Calculations on a Hf atom (in HfI4; bonded to 4 I, and to O of the surface) of reacted HfI4 (inserted into a surface Si-O bond) on dried amorphous SiO₂ substrate with exposed, strained silicon sites and 1.4 × 10¹⁴ free OH groups per cm² (θ = 0.69 nm⁻²) with PBEsol ΔSCF on r2SCAN+rVV10 geometries (remark: its lab check passed, but had no case like this; one small patch, and a learned potential made the glass; the surface is metastable, as it has a lower form; its calibration, in a metal, may not carry over; other products may be lower; less sure for a transition metal in a compound) yield a Hf 4f7/2 core ionization energy (relative to the vacuum level of the surface with no adsorbate, calibrated using one experimental peak) of 22.35 eV.

Calculations on a Cl atom (in C2H6ClSi; bonded to Si, and to Ru of the surface) of reacted SiMe2Cl2 (split into C2H6ClSi (on Ru) and Cl (on Ru)) on pristine Ru(0001) (θ = 0.99 nm⁻²) with RPBE ΔSCF on r2SCAN+rVV10 geometries (remark: its lab check passed, but had no case like this; other products may be lower) yield a Cl 2p3/2 core-level binding energy (CLBE, Fermi-level reference, aligned to one measured peak) of 198.97 eV.

With r2SCAN, we obtain for C54 TiSi2(001) with one adsorbed Si atom per cell (157 Å² surface cell, with a the shortest axis and c the longest) (remark: the bare face reconstructs in this cell) an average Si(ads)–Si(substrate) bond distance of 2.30 Å and a mean Ti-Si bond length at the interface with the substrate, added-atom bonds only of 2.85 Å.

With r2SCAN, we obtain for Be-doped GaAs (F-43m, 3.4×10²⁰ cm⁻³, 1.56% of Ga sites substituted) (periodically doped with neutral impurities, r2SCAN cell parameters from before doping) (remark: not checked against measurements) a SOC-induced change in E_VBM − EF (undoped host, rigid-band approximation, same hole concentration) of 0.086 eV.

Calculations on the gas-phase dissociative ionization e⁻ + SiCl3(StBu) → SiCl3 + StBu⁺ (rearranged) + 2 e⁻ with ωB97M-V//ωB97X-D3(BJ) (remark: not checked against measurements) yield a 0 K thermochemical limit for the reaction of 10.10 eV.

Calculations on the aqueous cleavage of the Si-O bond of SiF3-OSi(OH)3 (a cluster model of SiO2) by water (helped by H2SO4) (3 further explicit waters, etchant at 1 mol/L, its parts already together, associative path) with ωB97M-V/C-PCM//B3LYP-D4 (remark: this method missed its lab check; the change with temperature is unreliable) yield a log10 of the pseudo-first-order Eyring rate constant per bond in s⁻¹ at 80 °C and 1 mol/L preassociated etchant of 1.7 and a log10 of the pseudo-first-order Eyring rate constant per bond in s⁻¹ at 160 °C and 1 mol/L preassociated etchant of 1.9.

Calculations on the gas-phase dissociative electron attachment e⁻ + BBr3(PMe3) → BBr2(PMe3) + Br⁻ with PBE0-D3(BJ)//ωB97X-D3(BJ) (remark: not checked against measurements) yield a 0 K thermochemical limit for the reaction of 0.59 eV.

Calculations on an ordered monolayer of the thiol C12H26S (R-SH → RS* + H*, R = dodecyl, H* on a surface anion) on bare rutile TiO2(110) (3.49 × 10¹⁴ molecules/cm², 2 per cell) with rev-vdW-DF2 (remark: this kind of calculation missed its lab check; sensitive to the slab's thickness; protons moved, so the layer isn't quite the equation's product) yield a molecular layer thickness, taken as the vertical distance from the uncoated surface's top atom to the layer's top atom, H not counted of 10.3 Å.

Calculations on Mo(PF3)6 adsorbed on Mo/N-terminated β-Mo2N(001) with optB88-vdW//rev-vdW-DF2 (remark: the same calculation in rev-vdW-DF2 missed its lab check on binding energies) yield a harmonic Gibbs free energy of adsorption at 10 Pa and 200 °C of 0.60 eV, a harmonic Gibbs free energy of adsorption at 10 Pa and 300 °C of 0.89 eV and a harmonic Gibbs free energy of adsorption at 10 Pa and 400 °C of 1.17 eV.

With r2SCAN+rVV10, we obtain for an O atom (in C5H9O2; bonded to C, and to Zr of the surface; accepting an H bond from O; one of 2 alike) of reacted tBuCOOH (split into C5H9O2 (on Zr) and H (on O)) on hydroxylated monoclinic ZrO2(-111), with 4.5 bridging OH per nm² (coverage 0.75 per nm²) (remark: other products may be lower) a d(O–C) of 1.26 Å, a bond length between adsorbate O and surface Zr of 2.32 Å, an acceptor···H separation in the H bond accepted from O–H of 1.89 Å and a height z (z = 0 at the top heavy atom of the adsorbate-free surface) of 0.7 Å.

With ωB97M-V//ωB97X-D3(BJ), we obtain for the gas-phase ligand-exchange reaction In(CH₃)₃ + AlH(CH₃)₂ → InH(CH₃)₂ + Al(CH₃)₃ (remark: not checked against measurements) a ΔrH(298 K) of -25.4 kJ/mol, a reaction Gibbs energy ΔrG at 100 °C and 1 bar of -20.5 kJ/mol, a reaction Gibbs energy ΔrG at 200 °C and 1 bar of -19.4 kJ/mol, a reaction Gibbs energy ΔrG at 300 °C and 1 bar of -18.4 kJ/mol and a reaction Gibbs energy ΔrG at 400 °C and 1 bar of -17.4 kJ/mol.

Calculations on gaseous As(NH2)3 with PBE0-D3(BJ) yield a permanent electric dipole moment of 0.97 D, a HOMO energy level of -6.66 eV, a theoretical energy difference between the LUMO and the HOMO of 6.39 eV, a ZPE correction to the electronic energy of 206.6 kJ/mol, a standard entropy S° at 298 K of 329 J/(mol K) and a harmonic wavenumber of the strongest infrared band of 529 cm-1.

Calculations on a Zn atom (neighbours O at 1.89, 1.95, 2.07 and 2.30 Å; H at 1.79 Å; nearest metal Ga at 2.79 Å; 1.79 Å from the defect) at interstitial H (charge 0; as H on metal; nearest metals Zn at 1.8 Å, In at 2.4 Å, Zn at 2.5 Å, In at 2.9 Å and Ga at 3.2 Å) in low-density a-InGaZnO₄ model with ρ = 5.53 g·cm⁻³ with LAK on r2SCAN geometries (remark: a learned potential made the glass; the isotropic part lacks core polarization; this form is never the stable one in HSE06) yield a ⁶⁷Zn Fermi contact coupling constant of -72.6 MHz, a ⁶⁷Zn hyperfine principal value (smallest in magnitude) of -60.6 MHz, a principal value of A(⁶⁷Zn) with the second-largest magnitude of -68.0 MHz and a ⁶⁷Zn HFC tensor principal value of greatest magnitude of -89.1 MHz.

With scalar-relativistic MP2, we obtain for an isolated neutral Kr–Re atom pair (lowest-lying state found, central collision (b = 0), energy in the centre-of-mass frame) (remark: not checked against measurements) a classical turning point at 300 eV of 0.935 Å and a classical turning point at 1000 eV of 0.689 Å.

With rev-vdW-DF2, we obtain for the (110) surface of PtSi (No. 62) (outer planes as cut: Si/Pt/Pt/Si at depths of 0.0/0.5/0.6/1.1 Å, axes: 5.7 × 3.6 × 6.0 Å) (remark: not checked against measurements) an E_surf of 1.6 J m⁻².

Calculations on Ti(OiPr)4 adsorbed on bare NiSi(010), in the setting Pnma, whose b is the shortest axis (molecular adsorbate, areal density 0.44 nm⁻²) with r2SCAN+rVV10 (remark: not checked against measurements; partly dissociated, with a bond stretched by over 18%; the thin slab distorts; the surface is metastable, as it has a lower form) yield an electronic adsorption energy ΔE_ads, exothermic negative of -3.59 eV.

Calculations on a single Ir adatom at a close-packed step of fcc Co(100) with r2SCAN+rVV10 (remark: this method missed its lab check on metal adatoms; the adatom is metastable, as it's lower once it enters or rearranges the surface) yield an adatom binding energy at the foot of the step, relative to the free atom (negative if bound) of -6.785 eV.

Calculations on the reaction H* + Cl* → HCl(g) (recombinative desorption) at the two atoms of one dimer (Si-H and Ge-Cl) on Si(001)-(2×1):H surface, apart from the reacting sites (surface supercell of 2.36 nm²) with HSE06-D3(BJ)//r2SCAN+rVV10 with a ωB97M-V cluster correction (remark: r2SCAN+rVV10 missed its lab check on barriers; no saddle was found) yield a ΔE‡ of 2.55 eV.

Calculations on the reaction N-H* + BCl3 → N-BCl2* + HCl on NH₂/OH/NH-terminated amorphous Si₂N₂O (1.7, 3.4 and 3.4 groups/nm², respectively) (supercell area 1.18 nm², p_gas = 10 Pa) with transition-state theory on ωB97M-V//r2SCAN+rVV10 (remark: r2SCAN+rVV10 missed its lab check on sticking probabilities; its edge-sharing tetrahedra may be unusually reactive; one patch of a glass that a learned potential made; the slab has a lower form; with estimated vibrations) yield a log10 of the reaction probability per surface collision at 250 °C of 0.0.

With HSE06, we obtain for a defect pair of yttrium-site silicon and an oxygen vacancy defect (SiY–VO) in cubic Y₂O₃ (No. 206) (lowest-energy structure taken separately for each charge) (remark: its two charges lie on unlike sites or axes; not checked against measurements) a transition level ε(+1/+2) measured from the VBM of 4.00 eV, a linear pressure coefficient of ε(+2/+1) − E_VBM of 21 meV/GPa and a d[EC − ε(+2/+1)]/dP of 8 meV/GPa.

Calculations on the reaction O-H* + SiH3(NiPr2) → O-SiH3* + HNiPr2 (first ligand exchange) on OH/H-terminated Si(100)-(2×1) (one of each per dimer, all OH on the same side of the dimer row) (simulation cell of area 1.18 nm²) with r2SCAN+rVV10 (remark: not checked against measurements) yield an E(pre-reaction complex) − E(surface) − E(gas-phase reactant) of -0.74 eV, an E(separated products) − E(separated reactants) of -0.75 eV, a reaction energy ΔE from non-interacting reactants to adsorbed products, desorption not included of -1.13 eV and a desorption energy of the gaseous byproduct of 0.39 eV.

Calculations on rock salt GaN with Mg on 33.3% of the cation sites and Ta on 16.7% of the cation sites (stress-free, one quasi-random Ga24Mg16Ta8N48 cell) with HSE06 on r2SCAN+rVV10 geometries (remark: not checked against measurements) yield a VBM position with the wurtzite VBM as zero, anion-aligned of -0.43 eV and a conduction band minimum relative to that of the wurtzite phase, anion-aligned of -0.53 eV.

Calculations on an O atom (neighbours Ga at 1.88 Å (which has 4 O), Zn at 1.96 Å (4 O), In at 2.16 Å (4 O), Zn at 2.28 Å (4 O); 2.61 Å from the defect) at an O vacancy holding one H (charge +1; as H on metal; the missing O was bonded to 1 In, 1 Ga and 1 Zn; nearest metals Ga at 1.6 Å, In at 2.1 Å, Zn at 2.4 Å, Zn at 3.2 Å and Zn at 3.3 Å) in amorphous In-Ga-Zn oxide (In:Ga:Zn = 1:1:2) with HSE06 ΔSCF on r2SCAN geometries (remark: not checked against measurements; a learned potential made the glass; without the cell's charged background, about 0.2 eV higher per unit of positive charge) yield an O 1s chemical shift in binding energy, referenced to the average of all O sites in the defect-free film of 0.81 eV.

Calculations on acetic acid adsorbed on β-Si3N4(0001) with 6.0 NH2 and 6.0 NH per nm² (molecular adsorbate, areal density 0.67 nm⁻²) with r2SCAN+rVV10 yield a total Bader charge summed over the adsorbate atoms, net of nuclear charge of -0.10 e and an adsorption-induced vacuum level shift of 0.38 eV.